Calculated properties

r²SCAN+rVV10 predicts that Au₃TaTe₄ (space group P4̄3m) has a volume per atom of 30.0 Å3/atom.
r²SCAN+rVV10 gives CaCu₃Se₃ (space group P6₃/mmc) a mass density of 5.62 g/cm3, an energy relative to the most stable decomposition products of 62 meV/atom, a cohesive energy of the solid of 3.97 eV/atom and a Fermi-level density of states of 0.39 per eV per atom.
r²SCAN+U gives AgCuRh2O4 (space group P-6m2) a modulus of elasticity in shear of 42 GPa and a tensile modulus of 116 GPa.
r²SCAN gives the (0 1 2) facet of NbNiIr (space group Pnma) (no spin) an E_vac − EF of 4.69 eV.
r²SCAN, from the optical spectrum gives ScTh₂O₂S₃ (space group I4/mmm) a free-carrier plasma energy of 2.81 eV.
DD-r²SCANH with spin-orbit coupling predicts that scheelite-type AgReO₄ has a lowest direct band-to-band transition energy minus band gap in DD-r2SCANH of 0.15 eV.
r²SCAN+rVV10 gives Cs2Cd2Te3 (space group C2/c) a bulk elastic modulus of 22 GPa.
r²SCAN gives the (1 0 2) facet of AuO (space group P4₂/mmc) an E_vac − EF of 5.97 eV.
r²SCAN+rVV10, at 0 K, by one route predicts that K₄CuIn₅Se₁₀ (space group I4̄) has a spontaneous polarization Ps of 0 μC/cm².
AMSET without the carriers' screening of phonons (r²SCAN's bands fitted to HSE06's, with spin-orbit coupling) gives CaGe3Te4 (space group R3m) (temperature: 600, bands: hse06, carriers: holes, doping: 19) a Seebeck coefficient calculated with AMSET at 600 K and a hole concentration of 10¹⁹ cm⁻³ of 408 μV/K, an AMSET-calculated p-type power factor maximized over carrier concentration at 600 K of 28.6 μW/(cm K²), a maximum p-type power factor along the best axis at 600 K from AMSET of 32.6 μW/(cm K²), a best-to-worst-axis S²σ ratio at 600 K from AMSET, at the hole concentration that maximises the best-axis S²σ of 1.6 and a p-type zT_max at 600 K for an assumed κ_lat of 0.93.
r²SCAN predicts that the (101̄1) facet of TlBa₆Zr₆SbO₂₁ (space group R3̄) has a γ_surf of 1.41 J m-2.
r²SCAN gives the (1 1 1) facet of ordered Nb₃Sn₀.₂₅Ge₀.₇₅ (space group Fm3̄) a γ_surf of 1.95 J m-2.